compound & space group & functional & result \\
\hline
triclinic W$_6$Fe$_3$Mn$_{12}$NiNaO$_{36}$ & No. 1 & r2SCAN+U & shear modulus μ 55 GPa; E-modulus 145 GPa \\
tetragonal WRh$_2$O$_6$ & No. 136 & B3LYP & volume 11.0 Å3/atom \\
monoclinic RhFeLa$_2$Te$_6$ & No. 11 & r2SCAN+rVV10 & volume 27.2 Å3/atom \\
orthorhombic MnRuO$_7$S & No. 36 & r2SCAN+U+rVV10 & volume 18.1 Å3/atom \\